Compound; Symmetry; System; Functional; Remark; Formation energy [eV]
triclinic AuCuSn2; P1; neutral native tin interstitial, supercell size: 24 atoms, reference: pure elements; WC; doubtful: it includes the strain energy of another functional's geometry; 1.0
hexagonal Y6RuSb2; P-62m; neutral yttrium vacancy (12-fold site), supercell size: 27 atoms, reference: pure elements; vdW-DF; doubtful: it includes the strain energy of another functional's geometry; 1.7
tetragonal TaCu3Zn2; P4/mmm; neutral zinc vacancy, supercell size: 24 atoms, reference: pure elements; MACE-MPA-0 (machine-learned potential); -; 1.2
Al2AsSb; R-3m; neutral H interstitial, 28-atom cell, from the pure elements; HSE06; doubtful: it includes the strain energy of another functional's geometry; 0.9